Computed values

Crystal	Space group	Theory	Magnetization M [μB/atom]
NiNb₂O₆	P4̄2₁m	DFT-PBEsol	0.22
NbNi8	I4/mmm	DFT-r2SCAN	0.25
MnIrCoSn	F4̄3m	DFT-r2SCAN	1.28
NiRhF₆	P312	DFT-HSE06	0.38